Computed values

We ran r²SCAN on Ca2NbO3N (Cmc21) (at 300 K) and found that its upper cut-off frequency enclosing 50% of the integrated spectral thermal conductivity κ(ω) for 100 nm grains is 92 cm-1 and its upper cut-off frequency enclosing 90% of the integrated spectral thermal conductivity κ(ω) for 100 nm grains is 280 cm-1.
We ran r²SCAN on N3 V1 Zn2 (Cmc21, no. 36) (evaluated at temperature T = 600 K) and found that its upper cut-off frequency enclosing 50% of the integrated spectral thermal conductivity κ(ω) for 100 nm grains is 81 cm-1 and its upper cut-off frequency enclosing 90% of the integrated spectral thermal conductivity κ(ω) for 100 nm grains is 236 cm-1.
When lutetium(III) selenide (Fddd, no. 70) (evaluated at temperature T = 300 K) is calculated with r2SCAN+rVV10, the upper cut-off frequency enclosing 50% of the integrated spectral thermal conductivity κ(ω) for 100 nm grains is 43 cm-1 and the upper cut-off frequency enclosing 90% of the integrated spectral thermal conductivity κ(ω) for 100 nm grains is 93 cm-1.
We ran r2SCAN+U on Ag1 Co1 F8 Ni2 (Cmmm, no. 65) (evaluated at temperature T = 300 K) and found that its upper cut-off frequency enclosing 50% of the integrated spectral thermal conductivity κ(ω) for 100 nm grains is 88 cm-1 and its upper cut-off frequency enclosing 90% of the integrated spectral thermal conductivity κ(ω) for 100 nm grains is 219 cm-1.
When beryllium aluminum silicate (P6/mcc, no. 192) (evaluated at temperature T = 600 K) is calculated with r²SCAN, the upper cut-off frequency enclosing 50% of the integrated spectral thermal conductivity κ(ω) for 100 nm grains is 107 cm-1 and the upper cut-off frequency enclosing 90% of the integrated spectral thermal conductivity κ(ω) for 100 nm grains is 331 cm-1.
When Ba1 Lu2 O4 (Cmcm, no. 63) (evaluated at temperature T = 300 K) is calculated with r²SCAN, the upper cut-off frequency enclosing 50% of the integrated spectral thermal conductivity κ(ω) for 100 nm grains is 90 cm-1 and the upper cut-off frequency enclosing 90% of the integrated spectral thermal conductivity κ(ω) for 100 nm grains is 172 cm-1.
When Mg2 P2 Sr1 (P-3m1, no. 164) (evaluated at temperature T = 300 K) is calculated with r²SCAN, the upper cut-off frequency enclosing 50% of the integrated spectral thermal conductivity κ(ω) for 100 nm grains is 94 cm-1 and the upper cut-off frequency enclosing 90% of the integrated spectral thermal conductivity κ(ω) for 100 nm grains is 209 cm-1.
When tellurium dioxide (C2/c, no. 15) (evaluated at temperature T = 600 K) is calculated with r2SCAN+rVV10, the upper cut-off frequency enclosing 50% of the integrated spectral thermal conductivity κ(ω) for 100 nm grains is 64 cm-1 and the upper cut-off frequency enclosing 90% of the integrated spectral thermal conductivity κ(ω) for 100 nm grains is 388 cm-1.
When Cu2 Mg1 Se3 Si1 Te1 (Cm, no. 8) (evaluated at temperature T = 300 K) is calculated with r²SCAN, the upper cut-off frequency enclosing 50% of the integrated spectral thermal conductivity κ(ω) for 100 nm grains is 42 cm-1 and the upper cut-off frequency enclosing 90% of the integrated spectral thermal conductivity κ(ω) for 100 nm grains is 105 cm-1.
We ran r²SCAN on yttrium disilicate (Pnma, no. 62) (evaluated at temperature T = 600 K) and found that its upper cut-off frequency enclosing 50% of the integrated spectral thermal conductivity κ(ω) for 100 nm grains is 74 cm-1 and its upper cut-off frequency enclosing 90% of the integrated spectral thermal conductivity κ(ω) for 100 nm grains is 199 cm-1.
When MgSeO4 (Cmce) (at 300 K) is calculated with r²SCAN, the upper cut-off frequency enclosing 50% of the integrated spectral thermal conductivity κ(ω) for 100 nm grains is 77 cm-1 and the upper cut-off frequency enclosing 90% of the integrated spectral thermal conductivity κ(ω) for 100 nm grains is 303 cm-1.
We ran r²SCAN on As1 Cd1 Ge1 P1 (Cc, no. 9) (evaluated at temperature T = 300 K) and found that its upper cut-off frequency enclosing 50% of the integrated spectral thermal conductivity κ(ω) for 100 nm grains is 53 cm-1 and its upper cut-off frequency enclosing 90% of the integrated spectral thermal conductivity κ(ω) for 100 nm grains is 129 cm-1.